Simulation summary

HSE06 on r²SCAN geometries gives an In atom (neighbours O at 2.09, 2.09, 2.14 and 2.30 Å; H at 1.84 Å; nearest metal Ga at 3.14 Å; 1.84 Å from the defect) at an O vacancy holding one H (charge -1; as H on metal; the missing O was bonded to 1 In, 2 Ga and 1 Zn; nearest metals Ga at 2.0 Å, Zn at 2.0 Å, Ga at 2.2 Å, In at 2.4 Å and Zn at 3.3 Å) in amorphous InGaZnO4 (remark: such values missed their lab check, which had only other elements; a learned potential made the glass; it may ionize in a larger cell; metals trap two of the electrons, and in HSE06 such forms are almost never as stable as charge +1) a quadrupole coupling constant C_Q of ¹¹⁵In of -172 MHz and an electric-field-gradient (EFG) asymmetry η of 0.77.